Calculated properties

With r²SCAN+rVV10, we obtain for the band of the bend of SiH bonded to three Si (4 modes per cell) at the reacting site after the step Si-H* + Si(nPr)Cl3 → Si-Si(nPr)Cl2* + HCl on H-terminated Si(100)-(2×1) (one H per dimer atom) (1.2 nm² cell) (remark: not checked against measurements; the product may have lower forms) an infrared intensity (per cell, field normal to the surface) of 0.3 km/mol.
Calculations on the etch step (*O)3Si(OH) + HF(g) + HF(g) → (*O)2SiF(OH) + *OH + HF(g) (HF breaking the Si-O back bond, with a second HF as the proton's relay) on amorphous SiO2 bearing 2.1 trimethylsiloxy groups and 2.1 OH groups per nm² (at the Si that starts bonded to O at 1.60, O at 1.61, O at 1.62 and O at 1.65 Å, whose 1.60 Å bond breaks, 1.45 nm² cell) with HSE06-D3(BJ)//r²SCAN+rVV10 with a ωB97M-V cluster correction (remark: not checked against measurements; one patch of a glass that a learned potential made; one site of one small amorphous model) yield a co-adsorption energy of both molecules before reaction (negative if bound) of -0.98 eV, a reaction energy (from the separated reactants to the separated products) of 0.49 eV and a reaction energy (from the separated reactants to the adsorbed products, before desorption) of 0.10 eV.
Calculations on the band of the antisymmetric W-O stretch of O bonded to three W (2 modes per cell) at the reacting site after the step MoO2Cl2 → MoOCl2* + O* on W(110) with no preadsorbed species (1.1 nm² cell) with r²SCAN+rVV10 (remark: the product may have lower forms) yield a mean length of the stretching bonds of 2.070 Å and a Cartesian force constant between the bond's two atoms (along the bond) of 7.1 eV/Å².
Calculations on wurtzite CdS (P63mc) with I on 2.78% of the S sites (5.5×10²⁰ cm⁻³) (periodic array of neutral dopants, at the undoped r2SCAN+rVV10 lattice, no spin-orbit coupling) with LAK on r²SCAN geometries (remark: not checked against measurements) yield a Fermi level above the conduction band edge (undoped host with as many electrons in jellium) of 0.887 eV.
Calculations on the protolytic elimination of HCl from TiCl4 + CH3CH2OH to form Ti(CH3CH2O)Cl3 in the gas phase with ωB97X-D3(BJ) yield a reaction entropy at 298 K and 1 bar of 1.4 J/(mol K) and a zero-point contribution to the reaction enthalpy of -10.8 kJ/mol.
With LAK on r²SCAN geometries, we obtain for an O atom (bonded to 2 In and 2 Zn at 1.93 to 2.19 Å) in amorphous In-Zn mixed oxide with a molar In-to-Zn ratio of 2:1 (defect-free, quenched sample 5) (remark: such values missed their lab check; a learned potential made the glass) a quadrupole coupling C_Q of ¹⁷O of -1.76 MHz.
With ωB97X-D3(BJ), we obtain for the encounter complex in the gas-phase protolytic reaction of Mo(NH2)2Cl3 with NH3 yielding Mo(NH2)3Cl2 and HCl (doublet) a H-Cl distance (bond that the reaction forms) of 2.73 Å and a H-Cl Mayer bond order (bond that the reaction forms) of 0.00.
With rev-vdW-DF2, we obtain for Si3H8_ad + Cl_ad → SiH3SiH2SiH2_ad + HCl_ad on HfSi(210) (Si-terminated, b < c < a) (remark: a reactant or product has no intact minimum) a Si-H distance in the transition state (breaking bond) of 2.36 Å, a H-Cl distance in the transition state (forming bond) of 1.34 Å, a magnitude of the transition state's imaginary frequency (rigid slab) of 302 cm-1, a net Bader charge on the adsorbate in the transition state of -1.13 e and a zero-point correction to the forward barrier of -0.04 eV.
With r²SCAN+rVV10, we obtain for SiHMe3 adsorbed on bare GaAs(110) (coverage 0.74 per nm², intact) (remark: this method missed its lab check) an adsorption energy (negative if bound) of -0.69 eV.
Calculations on Rh on one top-plane Si site of the Si-terminated MnP-type RhSi(011) surface (axes b < a < c) with RPBE on rescaled rev-vdW-DF2 geometries (remark: the same calculation in rev-vdW-DF2 missed its lab check on pure metals) yield a substitution energy (Rh taken from solid Rh, Si returned to solid Si) of 2.26 eV and a segregation energy (from the like site 4.2 Å deep, negative if this site is favored) of -0.95 eV.
Calculations on Al_Ga–V_N in alpha-GaN (net spin 0 μB at charge +3 and 1 μB at charge +2) with HSE06 (remark: one charge is never the lowest (negative U); the pair isn't bound at some charges; such values missed their lab check) yield an emission width at 0 K (electron capture at charge +3) of 0.42 eV.
Calculations on N/H anion-codoped Pca21 HfO2, N on 3.12% and H on 3.12% of the anion sublattice (stress-free, Hf32O60N2H2 cell) with r²SCAN+rVV10 yield a mean static permittivity (at fixed strain) of 20.7, a static permittivity along the long axis a (at fixed strain) of 18.7, a static permittivity along b (at fixed strain) of 21.7 and a static permittivity along the polar axis c (at fixed strain) of 21.8.
Calculations on solid Os(C10H14)(acac)2 (C10H14 has SMILES CC1=CCC2C=CCC1C2) (molecular crystal, space group P21/c, 4 formula units per primitive cell, hypothetical packing copied from the Ru analogue) with rev-vdW-DF2 yield a mean Os-O bond length of 2.090 Å, a mean Os-C bond length of 2.177 Å, a shortest intermolecular H-H contact of 2.02 Å, a shortest intermolecular C-H contact of 2.63 Å and a shortest intermolecular O-H contact of 2.48 Å.
With PBE0-D3(BJ)/SMD//B3LYP-D4, we obtain for HF2⁻-mediated Zr–O bond cleavage in the ZrF3-OSi(OH)3 cluster model of zirconium silicate in aqueous solution (3 further explicit waters, etchant at 1 mol/L, a path on which the metal first binds the new group) (remark: this method missed its lab check; includes the metal's uptake of water; the metal may hold too few waters; forms with a further bridge, which can be much lower, were left out) a Gibbs energy of the reactant complex relative to the separated reactants (25 °C) of -76.5 kJ/mol, a Gibbs energy of the first transition state relative to the separated reactants (Zr-F forms and H transfer, 25 °C) of -38.2 kJ/mol, a Gibbs energy of the first intermediate relative to the separated reactants (with the bond whole and a new group other than water on the metal, 25 °C) of -91.2 kJ/mol, a Gibbs energy of the second transition state relative to the separated reactants (Zr-F forms and H transfer, 25 °C) of -45.8 kJ/mol, a Gibbs energy of the second intermediate relative to the separated reactants (with the bond whole and a new group other than water on the metal, 25 °C) of -98.4 kJ/mol and a Gibbs energy of the third intermediate relative to the separated reactants (with the bond whole and a new group other than water on the metal, 25 °C) of -104.1 kJ/mol.
Calculations on CH3C(C)NC(CH2)NC(CH2)CH2* → CH3C(C)NCCH2* + CH2C(CH2)N* on the Al/Cu-terminated η2-CuAl(001) surface, indexed with b < c < a with rev-vdW-DF2 (remark: not checked against measurements) yield a reaction energy (each species adsorbed separately) of -0.60 eV.
With HSE06 on r²SCAN+rVV10 geometries, we obtain for an SnS-type monolayer of PbSnSSe (Sn and Se above, Pb and S below) (relaxed from a polar start) (remark: not checked against measurements) a computed band gap of 1.58 eV.
Calculations on an In atom (bonded to 5 O at 2.03 to 2.35 Å) in amorphous oxide with a metal composition of In:Ga:Zn = 3:1:1 (defect-free, quenched sample 8) with LAK on r²SCAN geometries (remark: such values missed their lab check, which had only other elements; a learned potential made the glass) yield a quadrupole coupling C_Q of ¹¹⁵In of 288 MHz.
Calculations on a Ga atom (bonded to 5 O; 3.59 Å from the defect) at interstitial H (charge -1; as H on metal; nearest metals Ga at 1.6 Å, In at 2.3 Å, Ga at 3.0 Å, In at 3.1 Å and Ga at 3.2 Å) in amorphous In-Ga mixed oxide with a molar In-to-Ga ratio of 1:5 with HSE06 on r²SCAN geometries (remark: such values missed their lab check; a learned potential made the glass; usually not the lowest form at this charge) yield a quadrupole coupling C_Q of ⁷¹Ga of -13.2 MHz.
Calculations on a Zn atom (bonded to 4 O; 3.43 Å from the defect) at an O vacancy (charge 0; the missing O was bonded to 1 In, 1 Ga and 1 Zn; nearest metals Ga at 1.6 Å, In at 1.6 Å, Zn at 2.0 Å, In at 3.3 Å and Zn at 3.4 Å) in amorphous oxide with a metal composition of In:Ga:Zn = 2:1:2 with HSE06 on r²SCAN geometries (remark: such values missed their lab check; a learned potential made the glass; the sign means little, as η is near 1) yield a quadrupole coupling C_Q of ⁶⁷Zn of -20.0 MHz.
Calculations on Ga on Hf's site next to Sr on Hf's site in HfZrO4 (space group Pc) (polar orthorhombic phase, Hf and Zr in alternate (001) planes, charge -3) with r2SCAN (remark: such values missed their lab check) yield an initial-state O 1s binding-energy shift from the perfect crystal (one atom 1.2 Å from the defect's centre) of -0.75 eV, an initial-state O 1s binding-energy shift from the perfect crystal (one atom 1.9 Å from the defect's centre) of -0.24 eV, an initial-state O 1s binding-energy shift from the perfect crystal (one atom 2.3 Å from the defect's centre) of -0.31 eV, an initial-state O 1s binding-energy shift from the perfect crystal (one atom 2.7 Å from the defect's centre) of -0.76 eV, an initial-state O 1s binding-energy shift from the perfect crystal (one atom 2.8 Å from the defect's centre) of -0.76 eV and an initial-state O 1s binding-energy shift from the perfect crystal (one atom 2.9 Å from the defect's centre) of -0.63 eV.
Calculations on C_Si in beta-Si3N4 (space group P63/m) (net spin 1 μB at charge +1 and 0 μB at charge 0) with DD-r²SCAN (remark: from an extrapolated curve; such values missed their lab check) yield a relaxation energy (charge +1, from the geometry of charge 0) of 1.45 eV.
With harmonic transition-state theory on optB88-vdW//rev-vdW-DF2, we obtain for the reaction chd* → cyclo[CH2CHCHCHCHCH]* + H* on Ru(0001) precovered with 4.9 C2H5 per nm² (1.02 nm² cell, chd: 1,3-cyclohexadiene) (remark: the same calculation in rev-vdW-DF2 missed its lab check on clean surfaces' barriers; the layer has a lower arrangement that the search missed; the layer rearranges into a higher form than its reference, and a lower one may exist; the search may have missed a lower arrangement of the layer; any barrier to entering the layer is left out; may be too fast, as any rise to the separated fragments isn't counted) a log10 of the reaction probability per collision from the gas (300 °C, if the layer doesn't block it) of -1.4.
With LDA, we obtain for Pca2₁ ZrO2 with an uncompensated oxygen-vacancy concentration of 1.56% of the O sublattice ((111) film at -2% biaxial strain, Zr32O63 cell, uniform polarization reversal with the polar and spacer layers swapping roles) (remark: the same calculation in r2SCAN+rVV10 missed its lab check; real films switch at far lower fields) an intrinsic coercive field from the path's steepest slope (forward) of 9.2 MV/cm and an intrinsic coercive field from the path's steepest slope (backward) of 9.6 MV/cm.
With r2SCAN, we obtain for V_O with NH added, near the amorphous HfO2/amorphous In2O3 interface (1.0 Å into the amorphous HfO2 from interface 1) (remark: one site in one model; a lower structure may be missing; the passivant doesn't stay bonded at the defect; the defect moves or rebonds away from this site; a nearby site is lower; a lower state of another sort isn't counted; includes a wider rearrangement of the stack; its depth differs with its charge; not checked against measurements) a passivation reaction energy (negative if exothermic) exchanging atoms with N2 molecules and H2 molecules (Fermi level at mid-gap of amorphous In2O3) of -0.34 eV and a passivation reaction energy (negative if exothermic) from NH3, releasing H2 (Fermi level at mid-gap of amorphous In2O3) of 0.65 eV.
Calculations on SiH2N(CH3)2(ads) → N(CH3)2(ads) + SiH2(ads) on mixed-terminated (Si/Ti) Ti5Si3(0001) with optB88-vdW//rev-vdW-DF2 (remark: the same calculation in rev-vdW-DF2 missed its lab check; the program warned about an electronic state) yield an activation barrier from the adsorbed reactant of 1.16 eV.
With r²SCAN with HSE06 band edges, we obtain for Er on Ga's site in luzonite Ga3AlAs4 (space group P-43m) (an ordered alloy) an only stable charge of 0.00 e.
With r²SCAN+rVV10//rev-vdW-DF2, we obtain for Mo(PhEt)2 adsorbed on Mo(321) precovered with 9.0 NH per nm² (1.67 nm² cell, PhEt: ethylbenzene) (remark: the same calculation in rev-vdW-DF2 missed its lab check on clean surfaces; the search may have missed a lower arrangement of the layer) an adsorption energy (negative if bound) of -0.86 eV.
Calculations on a Ga atom (bonded to 3 N at 1.86 to 1.87 Å; 3.2 Å from the defect's centre; 1.4 Å into the GaN from the interface at the Ga face (0001) of GaN) at an O vacancy with added 2 H (charge +4; 1.7 Å into the amorphous Al2O3 from the interface at the Ga face (0001) of GaN) in a stack of Al2O3 on GaN(0001) with HSE06 ΔSCF (remark: atoms' shifts narrowly missed their lab check; one small model of the interface; the glass has partly ordered; includes a wider rearrangement of the stack; the passivant doesn't stay bonded at the defect) yield a core-level Ga 2p binding-energy shift (relative to the mean line inside the GaN without the defect) of 2.11 eV.
With PBE0-D3(BJ)//ωB97X-D3(BJ), we obtain for the encounter complex in the gas-phase protolytic reaction of Al(C2H5)2(OH) with H2O yielding Al(C2H5)(OH)2 and C2H6 (singlet) (remark: not checked against measurements) an enthalpy at 298 K relative to the separated reactants of -71.7 kJ/mol.
With RPBE, we obtain for a Rh monomer at a close-packed step on Ag(100) (remark: the adatom is metastable, as it's lower once it enters or rearranges the surface) an energy at the step's foot relative to the terrace of -0.318 eV.
With PBEsol, we obtain for the band of the antisymmetric deformation of CH3 bonded to C (mixed with the bend of CH bonded to two C and Ru; 2 modes per cell) at the reacting site after the step Ru(EtCp)2 → C14H17Ru* + H* (Ru(EtCp)2 dissociates at a C-H bond of an ethyl's CH3) on Ir(111) with no preadsorbed species (1.0 nm² cell) (remark: not checked against measurements; the product may have lower forms) an infrared intensity (per cell, field normal to the surface) of 2.0 km/mol.
Calculations on a Zn atom (bonded to 4 O; 3.83 Å from the defect) at interstitial H (charge +1; as a hydroxyl; nearest metals Ga at 2.5 Å, In at 2.6 Å, In at 2.6 Å, In at 2.9 Å and In at 3.1 Å) in amorphous oxide with a metal composition of In:Ga:Zn = 5:1:3 with LAK on r²SCAN geometries (remark: such values missed their lab check; a learned potential made the glass) yield a quadrupole coupling C_Q of ⁶⁷Zn of 38.4 MHz.